DFT results

We ran DFT-r2SCAN on a ScZrCu<sub>2</sub>(110) slab in #123 (9.0 Å thin film) and found that its work function is 3.7 eV. When W<sub>2</sub>MoS<sub>5</sub>Se in #8 is calculated with PBE+D3(BJ), the unit cell dimension a is 12.32 Å, the lattice parameter b is 3.178 Å, the lattice constant c is 9.544 Å, the calculated density is 7.309 g/cm3, the average nearest-neighbor distance is 2.415 Å and the conventional-cell β is 121.2 degrees. We ran PBEsol+SOC on a LaPd<sub>2</sub>Ge<sub>2</sub>(100) slab in #139 (4.4 Å thin film) and found that its DOS near E<sub>F</sub> (about ±0.2 eV) is 0.844 states/eV per atom. We ran DFT-PBEsol on a RuIr<sub>2</sub>(0001) slab in #164 (6.7 Å thin film) (remark: doubtful: it includes the strain energy of another functional's geometry) and found that its E<sub>surf</sub> is 2.4 J m⁻². We ran PET-MAD-S 1.6 (machine-learned potential) on a neutral vacant Sb site (site 3 of 6) in ordered Ga<sub>0.5</sub>Al<sub>0.5</sub>Sb in #6 (24-atom supercell, referenced to the pure elements) and found that its energy of formation is 3.8 eV. When Mn substituting for Mg in Mg<sub>2</sub>VBr<sub>6</sub> in #162 (1 in every 6 substituted) is calculated with vdW-DF-C09, the total magnetization of the cell is 14 Bohr magnetons and the maximum spin magnetic moment on a single atom is 4.535 Bohr magnetons. We ran PBE+D3(BJ) on a two-dimensional (2D) nanosheet of TiSSe in #160 (thickness 1 layer) and found that its theoretical E<sub>g</sub> is 0.5 eV. We ran MACE-MPA-0 (machine-learned potential) on MgHfTiO<sub>5</sub> in #38 and found that its formation energy per atom is -3.3 eV/atom. We ran DFT-HSE06 on the (100) surface of HfTiO4 in Pmma (5.8 Å film) and found that its ionization energy is 7.6 eV. We ran PBE+D3 on Tl<sub>2</sub>O in #166 and found that its theoretical E<sub>g</sub> is 0.4 eV. We ran DFT-PBE on the (11-20) surface of Ge3C in P3m1 (5.4 Å film) and found that its DOS near E<sub>F</sub> (about ±0.2 eV) is 0.262 states/eV per atom. We ran DFT-r2SCAN on Ru substituting for Fe in FeCu<sub>4</sub>Al<sub>5</sub> in #123 (1 in every 4 substituted) and found that its ΔE<sub>sub</sub> is -1.3 eV. We ran DFT-PBE on Zr substituting for Sc in MgCu2-type ScFe<sub>2</sub> (1 in every 8 substituted) and found that its DOS near E<sub>F</sub> (about ±0.4 eV) is 0.801 states/eV per atom, its total magnetization of the cell is 22.83 Bohr magnetons and its maximum spin magnetic moment on a single atom is 1.796 Bohr magnetons. We ran DFT (LDA) on O substituting for N (site 2 of 6) in InAl5N6 in P3m1 (16.7% O) and found that its theoretical highest occupied to lowest unoccupied eigenvalue gap is 0.000 eV. We ran PBE+D3(BJ) on a two-dimensional (2D) nanosheet of HfVS<sub>4</sub> in #10 (2 ML) and found that its energy of cleavage is 0.5 J m⁻². We ran DFT (LDA) on a HfTiTaN<sub>3</sub>(11-20) slab in #156 (6.1 Å thin film) and found that its DOS near E<sub>F</sub> (about ±0.2 eV) is 0.556 states/eV per atom.